First-principles data

| Crystal | Symmetry | Theory | Result |
|---|---|---|---|
| NiGe64 | R-3m | r²SCAN | distance between the nearest nickel and germanium atoms 2.41 Å; Ge–Ge nearest-neighbor distance 2.45 Å |
| USbSe4 | C2/m, #12 | r2SCAN+rVV10 | distance between the nearest uranium and selenium atoms 2.72 Å; distance between the nearest antimony and selenium atoms 2.85 Å |
| Ga2TaSbO8 | Cmmm, #65 | r²SCAN | distance between the nearest antimony and oxygen atoms 1.96 Å; distance between the nearest tantalum and oxygen atoms 1.96 Å; distance between the nearest gallium and oxygen atoms 1.97 Å |
| Y3AuGa12 | P4/mmm, #123 | r²SCAN | Ga–Ga nearest-neighbor distance 2.79 Å; distance between the nearest gold and gallium atoms 2.84 Å; distance between the nearest yttrium and gallium atoms 2.96 Å |
| Sr4Pd2Ag3 | C2/m, #12 | r²SCAN | distance between the nearest palladium and silver atoms 2.80 Å; distance between the nearest strontium and palladium atoms 3.00 Å |
| Ti2PdSi2 | C2/m, #12 | r²SCAN | Si–Si nearest-neighbor distance 2.28 Å; distance between the nearest palladium and silicon atoms 2.34 Å; distance between the nearest titanium and silicon atoms 2.59 Å |
| Rb3TiSe3 | C2/m, #12 | r2SCAN+rVV10 | distance between the nearest titanium and selenium atoms 2.43 Å; distance between the nearest rubidium and selenium atoms 3.27 Å |
| Na2PmYTe4 | P2/m, #10 | r2SCAN+rVV10 | distance between the nearest yttrium and tellurium atoms 3.09 Å; distance between the nearest promethium and tellurium atoms 3.14 Å; distance between the nearest sodium and tellurium atoms 3.19 Å |
| ScIr2Ga4 | R-3m, #166 | r²SCAN | distance between the nearest iridium and gallium atoms 2.52 Å; distance between the nearest scandium and gallium atoms 2.79 Å |
| DyNiSb | F-43m | r²SCAN | distance between the nearest dysprosium and nickel atoms 2.73 Å; distance between the nearest nickel and antimony atoms 2.73 Å |
| Zr8Pd3Cu | P4/mmm, #123 | r²SCAN | distance between the nearest zirconium and copper atoms 2.87 Å; distance between the nearest zirconium and palladium atoms 2.90 Å |
| Ti5Ga2Sb2 | Cmce, #64 | r²SCAN | Ga–Ga nearest-neighbor distance 2.59 Å; distance between the nearest titanium and gallium atoms 2.61 Å; distance between the nearest titanium and antimony atoms 2.79 Å |